Compound	Space group	System	Functional	Remark	Result	measured
PtS2	-	sheet	PBE	-	lattice constant a 3.573 Å; average nearest-neighbor distance 2.401 Å; distance between the outermost atomic planes 2.457 Å; mean separation ⟨d⟩ between sulfur and its 3 closest neighbors 2.401 Å	-
monoclinic intermetallic PtNi6	No. 12	-	LDA	-	lattice constant a 10.61 Å; b lattice parameter 2.532 Å; lattice parameter c 6.047 Å; calculated density 11.99 g/cm3; average nearest-neighbor distance 2.419 Å; angle β between the conventional lattice vectors a and c 111.1 deg	-
cubic PdSe2 (palladium selenide)	No. 205	-	r2SCAN	-	lattice constant a 6.237 Å; calculated density 7.237 g/cm3; average nearest-neighbor distance 2.466 Å; minimum interatomic distance 2.390 Å	PdSe2 (distorted pyrite-type orthorhombic, Pbca): density 6.77 g/cm³
monoclinic ordered SnS1.75Se0.25	No. 6	Bi_Sn (site 4 of 4), site fraction 1/8	r2SCAN+D3(BJ)	-	lattice constant a 6.415 Å; b lattice parameter 3.712 Å; lattice parameter c 11.96 Å; ⟨d⟩ from the doped site to its 6 NNs 2.719 Å; atomic volume change ΔΩ/Ω_0 1.368 %	-
trigonal W2MoCrN4 (tungsten molybdenum chromium nitride)	No. 164	P_N (next to 3 Cr and 3 W), site fraction 1/16	PBEsol	doubtful	lattice constant a 2.854 Å; lattice parameter c 11.15 Å; ⟨d⟩ from the doped site to its 6 NNs 2.283 Å; atomic volume change ΔΩ/Ω_0 3.309 %	-
4H-SiC	-	N_C (site 1 of 2), doped with 6.25% nitrogen	PBEsol	-	lattice constant a 3.078 Å; lattice parameter c 10.04 Å; ⟨d⟩ from the doped site to its 4 NNs 1.915 Å; atomic volume change ΔΩ/Ω_0 -0.566 %	-
NbSnS2Se2	P3m1	N substituting for S (next to 3 Nb), 1 in 8	PBE+D3(BJ)	-	lattice constant a 3.572 Å; lattice parameter c 11.78 Å; ⟨d⟩ from the doped site to its 3 NNs 2.025 Å; atomic volume change ΔΩ/Ω_0 -0.023 %	-
trigonal ordered ZnSe0.5Te0.5	No. 156	-	PBE	-	lattice constant a 4.208 Å; lattice parameter c 6.912 Å	-
orthorhombic intermetallic AgCu2Sn	No. 63	-	PBEsol	-	lattice constant a 5.835 Å; b lattice parameter 9.571 Å; lattice parameter c 4.390 Å; calculated density 9.583 g/cm3; average nearest-neighbor distance 2.678 Å; minimum interatomic distance 2.662 Å	-
tetragonal intermetallic YFe4Al8	No. 139	-	PBEsol	-	lattice constant a 8.634 Å; lattice parameter c 4.983 Å	a = 8.72, c = 5.04 Å (CeMn4Al8 type (ordered ThMn12), X-ray diffraction)
NbB	-	(001) film, about 8 Å thick	PBE	-	lattice constant a 3.303 Å; b lattice parameter 8.756 Å; average nearest-neighbor distance 2.065 Å; distance between the outermost atomic planes 6.200 Å	-
tetragonal Pb4CdTe5 (lead cadmium telluride)	No. 87	Sb_Te (next to 2 Cd and 4 Pb), site fraction 1/20	r2SCAN	-	lattice constant a 10.14 Å; lattice parameter c 6.490 Å; ⟨d⟩ from the doped site to its 6 NNs 3.095 Å; atomic volume change ΔΩ/Ω_0 -0.417 %	-
B1 ScAs	-	-	r2SCAN	-	lattice constant a 5.482 Å	a = 5.49 Å (rock-salt)
VMoC	I-4m2	W substituting for Mo, 25% W	PBEsol	-	lattice constant a 4.157 Å; lattice parameter c 8.060 Å; ⟨d⟩ from the doped site to its 3 NNs 2.055 Å; atomic volume change ΔΩ/Ω_0 0.065 %	-
cubic Ti4Co7Ge6 (titanium cobalt germanide)	No. 229	Au_Co (4-fold site), doped with 7.14% gold	PBE	-	lattice constant a 7.716 Å; ⟨d⟩ from the doped site to its 4 NNs 2.543 Å; atomic volume change ΔΩ/Ω_0 2.292 %	-
trigonal ordered Ta0.75Nb0.25SiC2	No. 156	Sb_Si (site 4 of 4), doped with 8.33% antimony	r2SCAN	-	lattice constant a 3.225 Å; lattice parameter c 22.12 Å; ⟨d⟩ from the doped site to its 4 NNs 2.146 Å; atomic volume change ΔΩ/Ω_0 1.709 %	-